Calculated properties

the gas-phase reaction Sn(NEt2)4 + NH3 → Sn(NH2)(NEt2)3 + HNEt2 by ωB97M-V//PBE0-D3(BJ) (remark: not checked against measurements) -> ΔH_298K for the reaction -2.4 kJ mol⁻¹, Δ_rG (298 K, 1 bar) -19 kJ mol⁻¹, Δ_rG (500 K, 1 bar) -30 kJ mol⁻¹, Δ_rG (700 K, 1 bar) -42 kJ mol⁻¹
monoclinic ZrO2 in P21/c, C on O's site next to N on O's site, in its lowest form at each charge by DFT (r2SCAN) (remark: the supercell may bias an open shell's anisotropy; not checked against measurements) -> biaxial strain coefficient of the formation energy ((001) plane, tensile strain positive) in charge state +2, Fermi energy at the valence-band maximum -37 meV/%, strain derivative of the defect formation energy under uniaxial tension along [100], charge state +2, Fermi level at the VBM 9 meV/%
gaseous TiCl2(OH)2, name: dichlorodihydroxotitanium by binary-encounter-Bethe (BEB) theory on Hartree-Fock orbitals with an ωB97M-V threshold (remark: not checked against measurements; Hartree-Fock's electronic state may differ from DFT's) -> electron-impact ionisation rate coefficient for Maxwellian electrons at kT = 2 eV 1.4e-16 m³/s, electron-impact ionisation rate coefficient for Maxwellian electrons at kT = 3 eV 1.6e-15 m³/s, electron-impact ionisation rate coefficient for Maxwellian electrons at kT = 5 eV 1.3e-14 m³/s, electron-impact ionisation rate coefficient for Maxwellian electrons at kT = 10 eV 7.6e-14 m³/s
O interstitial in amorphous In-Ga-O (In:Ga = 1:1), charge 0, as a peroxide ion, with O bonded to In at 2.24 Å, In at 2.39 Å, In at 2.63 Å, and O bonded to In at 2.13 Å, In at 2.17 Å, Ga at 2.34 Å by DFT (r2SCAN) (remark: a learned potential made the glass) -> length of the O-O bond 1.465 Å, highest local vibrational mode frequency of the defect (harmonic, frozen host) 905 cm⁻¹, mean q_Bader of that O -0.72 e
bare TiN(100) surface, acetylacetone (enol) adsorbed, lateral cell area: 1.16 nm² by r2SCAN+rVV10 (remark: not checked against measurements) -> ΔE_ads for the molecularly adsorbed state (negative = stable) -2.19 eV
cubic carborundum (SiC) in F-43m, No. 216, (110) antiphase boundary, with in-plane displacement from the ideal configuration, normal strain ε_⊥ = +3%, including work against constant σ_⊥, fault repeat distance 30 Å by DFT (r2SCAN) (remark: not checked against measurements; a shift away from the gap comes only from the repetition; not converged with the faults' spacing) -> computed bandgap narrowing 0.605 eV, valence band edge shift with respect to the perfect crystal 0.641 eV, conduction band offset relative to the perfect crystal (positive upward) 0.036 eV
amorphous In-Zn-O with In:Zn = 1:2, O atom (bonded to 3 In and 1 Zn; 2.97 Å from the defect) at an O vacancy (charge +2; the missing O was bonded to 3 In and 2 Zn; nearest metals Zn at 2.2 Å, In at 2.4 Å, In at 2.4 Å, Zn at 2.4 Å and In at 2.6 Å) by HSE06 on r2SCAN geometries (remark: such values missed their lab check; a learned potential made the glass) -> oxygen-17 quadrupolar coupling C_Q 1.49 MHz
α-cristobalite-type SiO2(101) with 4.9 CH3/nm² attached to surface silicon atoms, surface Si atom (bonded to 3 O, and to O of the adsorbate; 2.3 Å below the adsorbate-free surface's top heavy atom) beside reacted O3 (turned into CH3O3 (with CH3 from the slab, on Si)), adsorbed at a surface density of 0.61 × 10¹⁴ per cm² by r2SCAN ΔSCF on r2SCAN+rVV10 geometries (remark: its lab check passed, but had no case like this; other products may be lower) -> Si 2p3/2 core ionization energy (relative to the vacuum level of the surface with no adsorbate, calibrated using one experimental peak) 107.68 eV, ΔE_B(Si 2p3/2) relative to the substrate line 0.22 eV, Si 2p3/2 XPS shift due to initial-state effects, measured from the substrate's own peak 0.21 eV, final-state term of ΔE_B(Si 2p3/2) relative to the substrate peak 0.01 eV
gas-phase reaction BeI2 → BeI + I by CCSD(T)//PBE0-D3(BJ) (remark: not checked against measurements) -> bond dissociation enthalpy, ΔH_298 384.4 kJ mol⁻¹
a-In–Ga–Zn–O with cation ratio In:Ga:Zn = 1:1:4, Zn atom (bonded to 4 O at 1.94 to 2.02 Å), quenched, defect-free, sample ID 3 by r2SCAN with semicore states (remark: such values missed their lab check; a learned potential made the glass) -> zinc-67 quadrupolar coupling C_Q 22.0 MHz
P63mc ZnO containing 2.6×10²¹ cm⁻³ of Mo_Zn substitutional defects (6.25% of Zn sites), neutral dopants in a periodic supercell, undoped r2SCAN lattice parameters, without SOC by TASK on r2SCAN geometries (remark: not checked against measurements) -> computed band gap E_g of the undoped host 2.068 eV
gas-phase DEA channel Mn(CO)5 + e⁻ → Mn(CO)4⁻ + CO by ωB97M-V//ωB97X-D3(BJ) (remark: not checked against measurements) -> E_th (thermochemical, 0 K) -0.24 eV
otherwise H-terminated Si(111), reaction SnH4(g) → SnH3* + H* (dissociative adsorption) at two neighbouring top atoms (bare Si and bare Si), 1.15 nm² slab cell by r2SCAN+rVV10 -> ΔE_ZPE of the product state, referenced to the separated reactants 0.07 eV
fluorinated β-Ga2O3 (010) surface with an F coverage of 11.6 nm⁻², reaction Ga(OH)3* → Ga vacancy + Ga(OH)3(g) at a top Ga atom (originally bonded to 3 F and 2 O), lateral cell area of 1.37 nm² by r2SCAN+rVV10 (remark: not checked against measurements; a state may be metastable; the surface is metastable, as it has a lower form) -> E_des(etch product) 5.62 eV
bare ruthenium(0001), reaction HfCp(NMe2)3 → Hf(C5H5)(NMe2)2* + NMe2* (HfCp(NMe2)3 = (cyclopentadienyl)tris(dimethylamido)hafnium), lateral cell area: 1.01 nm² by r2SCAN+rVV10 (remark: this method missed its lab check on barriers; crowded by its periodic images) -> transition-state energy relative to the adsorbed state 0.97 eV, transition-state energy referenced to the reactants at infinite separation -2.49 eV
OH-terminated amorphous HfO2 (6.7 OH nm⁻²), reaction C3H7Cl2OSi* + H2O → C3H8Cl2OSi + OH* at a full inhibitor layer of trichloro(propyl)silane (bound by Si(nPr)Cl3 + H* → SiC3H7Cl2* + HCl; 2.5 per nm²), lateral cell area: 1.19 nm² by ωB97M-V//r2SCAN+rVV10 (remark: r2SCAN+rVV10 missed its lab check on layers' densities and losses; one patch of a glass that a learned potential made) -> transition-state energy relative to the adsorbed state 1.19 eV, transition-state energy referenced to the reactants at infinite separation 0.39 eV, final-state energy with products adsorbed, relative to reactants at infinite separation 0.21 eV, ΔE_r for non-interacting reactants going to non-interacting products 1.08 eV, energy of desorption of the volatile product 0.87 eV